DFT results

With r2SCAN+rVV10//rev-vdW-DF2, we obtain for RhCl adsorbed on Rh(111) precovered with 6.0 O per nm² (1.01 nm² cell) (remark: the same calculation in rev-vdW-DF2 missed its lab check on clean surfaces; the slab's lower magnetic state isn't used) a formation energy relative to Rh(s), HCl(g) and H2(g) of 0.25 eV and an adsorption energy relative to that on the clean surface (positive = destabilized) of 0.15 eV.
Calculations on pseudomorphic Mo on W(110) with DFT (PBEsol) (remark: the same calculation in r2SCAN+rVV10 missed its lab check on wetting) yield an energy cost per film atom of growing monolayer 1 from strain-free bulk metal (negative when wetting is favoured) of -0.18 eV, a film growth energy per atom for monolayer 2, referenced to the relaxed bulk metal of -0.01 eV, a film growth energy per atom for monolayer 3, referenced to the relaxed bulk metal of -0.01 eV, a Δγ = (E_ML/sub − E_sub − N E_bulk)/A of -0.40 J/m2, an average energy per atom to desorb the whole first monolayer as free atoms of 7.29 eV and an energy per atom to bury the first monolayer beneath the top substrate layer of 0.15 eV.
With optB88-vdW//r2SCAN+rVV10, we obtain for butyl(dimethylamino)dimethylsilane adsorbed on a-Al2O3 (7.2 OH/nm²) (A = 2.22 nm² per cell) (remark: not checked against measurements; one patch of a glass that a learned potential made; the slab has a lower form) a molecular adsorption energy (negative if bound) of -1.59 eV.
With PBEsol ΔSCF on r2SCAN geometries, we obtain for an O atom (bonded to 4 Hf at 2.09 to 2.26 Å; 3.6 Å into the amorphous HfO2 from the electrode's outer plane) in a stack of a-HfO2 between two W(110) contacts (6.2 extra O/nm²) (remark: atoms' shifts narrowly missed their lab check; one small model of the interface; the stack has a lower, rebuilt form; the shift's zero is unsure by a few tenths of an eV) a ΔBE(O 1s) vs. the mean in amorphous HfO2 at 3–5.5 Å from the metal of 0.02 eV, an O 1s core-level shift in the initial-state approximation with respect to the mean line in the amorphous HfO2 between 3 and 5.5 Å from the metal of 0.03 eV and a core-hole screening contribution to the O 1s shift with respect to the average line in the amorphous HfO2 between 3 and 5.5 Å from the metal of -0.01 eV.